First-principles data

optB86b-vdW run on Mg2ZnCdHf2O8 [Imm2] (remark: doubtful: it includes the strain energy of another functional's geometry) finished: energy of formation = -2.8 eV/atom